First-principles data

| Formula | System | Method | Remark | d_min(Si–N) [Å] | d_max(Si–N) [Å] | Si–C bond length to the adsorbate [Å] | Si–Mg bond length to the adsorbate [Å] |
|---|---|---|---|---|---|---|---|
| clean β-Si3N4(0001) slab | surface Si atom (bonded to 3 N, and to C and Mg of the adsorbate; 0.2 Å below the adsorbate-free surface's top heavy atom) beside reacted MgCp2 (split into C5H5Mg (on N and Si) and C5H5 (on Si)), surface concentration Γ = 0.67 nm⁻² | r²SCAN+rVV10 | the surface is metastable, as it has a lower form; other products may be lower | 1.73 | 1.77 | 1.99 | 2.77 |